First-principles data

Calculations on In4Se3S (R3m) (+0.5% uniaxial strain along [11-20]) with r²SCAN+D3(BJ) yield a cell parameter a of 3.985 Å, a c of 50.08 Å, a volumetric mass density of 5.250 g/cm^3, a mean nearest-neighbour (NN) spacing of 2.613 Å, a shortest Se nearest-neighbour distance of 2.633 Å and a longest Se–X distance (X = first-shell neighbor) of 2.637 Å.

With HSE06, we obtain for BaAuSi2P3 (P21/m) a cell parameter a of 4.725 Å, a b-axis lattice constant of 10.44 Å, a c of 6.990 Å, a volumetric mass density of 4.875 g/cm^3, a mean nearest-neighbour (NN) spacing of 2.432 Å and an interaxial angle β in the conventional cell of 107.2 degrees.

With r2SCAN, we obtain for CoPt3Al4 (R3) a cell parameter a of 6.817 Å, a c of 8.301 Å, a volumetric mass density of 11.21 g/cm^3, a mean nearest-neighbour (NN) spacing of 2.490 Å, a shortest Pt nearest-neighbour distance of 2.503 Å and a longest Pt–X distance (X = first-shell neighbor) of 2.994 Å.

With HSE06, we obtain for LuMoO4Br (P-1) (-0.8% uniaxial strain along [001]) a cell parameter a of 5.968 Å, a b-axis lattice constant of 6.578 Å, a c of 6.887 Å, a volumetric mass density of 5.692 g/cm^3, a mean nearest-neighbour (NN) spacing of 1.976 Å and a shortest O nearest-neighbour distance of 1.735 Å.

Calculations on CSi3 (P3m1) with PBEsol yield a cell parameter a of 3.383 Å, a c of 17.62 Å, a volumetric mass density of 2.747 g/cm^3 and a mean nearest-neighbour (NN) spacing of 2.017 Å.

With r2SCAN, we obtain for Mg2ScSn (P4/mmm) (biaxial ε∥ = -1.2%, (001) plane) a cell parameter a of 4.304 Å, a c of 4.596 Å, a volumetric mass density of 4.140 g/cm^3, a mean nearest-neighbour (NN) spacing of 3.043 Å, a shortest Sc nearest-neighbour distance of 3.043 Å and a longest Sc–X distance (X = first-shell neighbor) of 3.148 Å.

With r2SCAN, we obtain for GeSi2 (Imm2) a cell parameter a of 3.897 Å, a b-axis lattice constant of 11.69 Å, a c of 5.510 Å, a volumetric mass density of 3.408 g/cm^3 and a mean nearest-neighbour (NN) spacing of 2.371 Å.

Calculations on In3GaSe4 (R3m) (biaxial ε∥ = +1.5%, (0001) plane) with r²SCAN+D3(BJ) yield a cell parameter a of 4.011 Å, a c of 49.60 Å, a volumetric mass density of 5.263 g/cm^3, a mean nearest-neighbour (NN) spacing of 2.612 Å, a shortest Ga nearest-neighbour distance of 2.541 Å and a longest Ga–X distance (X = first-shell neighbor) of 2.618 Å.